[DFT-r2SCAN] trigonal CsGeP (P3m1, trigonal): direction-averaged hole mass mh (harmonic mean) = 0.340 m_0
[r²SCAN+D3(BJ)] Mg2Al2S3Te2 (P-3m1): direction-averaged hole mass mh (harmonic mean) = 0.366 m_0